First-principles data

We ran DFT-r2SCAN on ScNiAl (Imma, No. 74) and found that its volumetric mass density is 4.71 g/cm³, its formation energy with respect to competing phases is 29 meV atom⁻¹, its cohesive energy (E_coh) is 4.71 eV/atom and its electronic DOS g(EF) is 0.54 per eV per atom.

We ran DFT-r2SCAN on Cs2Cu4TiMoTe4Se4 (C2) and found that its volumetric mass density is 4.67 g/cm³, its formation energy with respect to competing phases is 34 meV atom⁻¹ and its cohesive energy (E_coh) is 3.60 eV/atom.

We ran DFT-r2SCAN on MgS (R3m) and found that its volumetric mass density is 2.06 g/cm³, its formation energy with respect to competing phases is 24 meV atom⁻¹ and its cohesive energy (E_coh) is 3.98 eV/atom. Measurements on MgS (Fm-3m) find a cohesive energy of 739 kJ/mol (heats of formation). Measurements on MgS (cubic, Fm-3m) find a density of 2.68 g/cm³ (theoretical density).

We ran DFT-r2SCAN on Fe2Au (P4/nmm) and found that its volumetric mass density is 12.31 g/cm³, its formation energy with respect to competing phases is 25 meV atom⁻¹, its cohesive energy (E_coh) is 4.23 eV/atom and its electronic DOS g(EF) is 0.57 per eV per atom.

We ran DFT-r2SCAN on ScBe₄C₂N (R3m, No. 160) and found that its volumetric mass density is 3.11 g/cm³, its formation energy with respect to competing phases is 53 meV atom⁻¹ and its cohesive energy (E_coh) is 5.61 eV/atom.

When TiSnO4 (P2/c) is calculated with DFT-r2SCAN, the volumetric mass density is 5.79 g/cm³, the formation energy with respect to competing phases is 21 meV atom⁻¹ and the cohesive energy (E_coh) is 5.80 eV/atom.

We ran DFT-r2SCAN on Na₃V₅O₁₄ (P1, No. 1) and found that its volumetric mass density is 2.75 g/cm³ and its cohesive energy (E_coh) is 5.49 eV/atom.

We ran r2SCAN+U on BaNi4O8 (R-3m) and found that its volumetric mass density is 4.68 g/cm³ and its formation energy with respect to competing phases is 48 meV atom⁻¹.

When La₄RhSn₄ (C2/m, No. 12) is calculated with DFT-r2SCAN, the volumetric mass density is 7.08 g/cm³, the formation energy with respect to competing phases is 30 meV atom⁻¹, the cohesive energy (E_coh) is 4.70 eV/atom and the electronic DOS g(EF) is 0.72 per eV per atom.

When Ba₃Ti₂O₇ (I4/mmm, No. 139) is calculated with r2SCAN+U, the volumetric mass density is 6.00 g/cm³ and the formation energy with respect to competing phases is 0 meV atom⁻¹.

When Sn7Ge24TcTe32 (R3m) is calculated with r2SCAN+rVV10, the volumetric mass density is 6.22 g/cm³, the formation energy with respect to competing phases is 70 meV atom⁻¹ and the cohesive energy (E_coh) is 3.31 eV/atom.

We ran DFT-r2SCAN on Ni9Au2O13 (Cm) and found that its volumetric mass density is 7.40 g/cm³, its formation energy with respect to competing phases is 67 meV atom⁻¹, its cohesive energy (E_coh) is 4.52 eV/atom and its electronic DOS g(EF) is 0.30 per eV per atom.